Calculated properties

bare Ir(111), surface Ir atom (bonded to 9 Ir, and to C of the adsorbate; 0.2 Å above the adsorbate-free surface's top heavy atom; one of 2 alike) beside the adsorbed product of the step ZnEt* → Zn* + Et* (earlier: ZnEt2 dissociates at its bond to Et), coverage 0.98 per nm² by PBEsol ΔSCF on r2SCAN+rVV10 geometries (remark: its lab check passed, but had no case like this; the product may have lower forms) => core-level Ir 4f7/2 binding energy (from the Fermi level, calibrated to one measured line) 60.49 eV, core-level Ir 4f7/2 binding-energy shift (relative to the substrate's own line) -0.32 eV